Calculated properties

α-cristobalite SiO2(101) surface with 4.9 single silanol groups/nm², reaction In-O-H* + Sn(NMe2)4 → In-O-Sn(NMe2)3* + HNMe2 (next cycle's ligand exchange; following O-H* + InMe3 → O-InMe2* + CH4 and then O-InMe2* + H2O → O-InMe(OH)* + CH4 and then O-InMe(OH)* + H2O → O-In(OH)2* + CH4; the grafted In is bonded to one O and one OH of the surface), 1.63 nm² supercell by HSE06-D3(BJ)//r2SCAN+rVV10 (remark: the starting surface has a lower form) -> lowest unoccupied level of the slab (after the step, with any gaseous product gone, relative to vacuum) -1.57 eV
otherwise H-covered Al0.5Ga0.5N(0001), reaction CH3* + H* → CH4(g) (recombinative desorption) at two neighbouring top atoms (Ga-CH3 and Ga-H), H on 75% of the outermost-layer atoms, 1.02 nm² cell by HSE06-D3(BJ)//r2SCAN+rVV10 (remark: its k-points omit Γ, so the gap may be too wide; one random arrangement of the alloy) -> lowest unoccupied level of the slab (after the step, with any gaseous product gone, relative to vacuum) -3.90 eV